formula; space group; case; theory; remark; local p-channel spin population (PAW-sphere projection) [electrons]
monoclinic HfO₂; P2₁/c; substitutional iron on the hafnium site (Fe(Hf)), charge +1, spin 5/2, about C1 symmetry, nucleus: O with 1 Fe at 1.87 Å and 2 Hf at 2.09 to 2.10 Å, 1.87 Å from the atom with the most spin; HSE06; -; -0.027
InGaZnO4; P2/m; Hg on Ga's site, Ga and Zn ordered in rows, charge 0, spin 1/2, about Cs symmetry, nucleus: O with 2 Zn at 1.94 Å, 1 Ga at 2.02 Å and 1 Hg at 2.20 Å, 2.72 Å from the atom with the most spin; HSE06; -; 0.118
sinoite (Si₂N₂O); -; substitutional phosphorus on the silicon site (P(Si)), charge 0, spin 1/2, about C1 symmetry, nucleus: O with 1 Si at 1.65 Å and 1 P at 1.69 Å, 1.69 Å from the atom with the most spin; HSE06; this charge is never the stable one; 0.118
alpha-quartz SiO₂; -; copper-carbon pair (Cuᵢ–C(O)), charge +1, spin 1, about C1 symmetry, nucleus: O with 2 Si at 1.60 to 1.62 Å, 2.84 Å from the atom with the most spin; HSE06; the ground state is unsure; 0.022
beta-Si₃N₄; P6₃/m; substitutional antimony on the nitrogen site (Sb(N)), charge -1, spin 1/2, on the N site with 3 Si at a mean 1.74 Å, about Cs symmetry, nucleus: N with 3 Si at 1.73 to 1.77 Å, 3.09 Å from the atom with the most spin; HSE06; this charge is never the stable one; 0.019
HfZrO₄ (hafnium zirconium oxide); Pc; hafnium vacancy defect (Vac(Hf)), polar orthorhombic phase, Hf and Zr in alternate (001) planes, charge -1, spin 1/2, about C1 symmetry, nucleus: O with 1 O at 1.32 Å, 1 Hf at 2.26 Å and 1 Zr at 2.42 Å, 1.32 Å from the atom with the most spin; HSE06; the state is in doubt; 0.269
rutile SnO₂; P4₂/mnm; substitutional nitrogen on the oxygen site (N(O)), charge +2, spin 1/2, about C1 symmetry, nucleus: O with 3 Sn at 2.07 to 2.09 Å, 2.55 Å from the atom with the most spin; HSE06; this charge is never the stable one; 0.042
rutile TiO2; P42/mnm; Mg on Ti's site, charge -1, spin 1/2, about Cs symmetry, nucleus: O with 1 Mg at 2.08 Å and 2 Ti at 2.08 to 2.10 Å, with the most spin; HSE06; this charge is never the stable one; 0.707